Computed values

| compound | space group | case | theory | remark | surface energy γ relative to the bulk crystal and gas-phase H2 [J/m2] |
|---|---|---|---|---|---|
| 3C-SiC | F-43m | (110) surface, 4.6 Å film, hydrogen-capped | vdW-DF | doubtful: it includes the strain energy of another functional's geometry | -0.056 |
| zinc-blende Si0.5Ge0.5 (110) | - | H-terminated 9.8 Å slab | DFT (PBE) | doubtful: it includes the strain energy of another functional's geometry | 0.240 |
| 4H-Ge | P63/mmc | (0001) surface, 13.3 Å film, hydrogen-capped | MACE-MPA-0 (machine-learned potential) | - | 0.295 |